Computed values

At the r²SCAN level, Zr5Pt3C (11-22) in P63/mcm shows an electron work function of 3.72 eV.
According to r²SCAN, LaNbO in P21/m has a ΔEf of -1.96 eV atom⁻¹.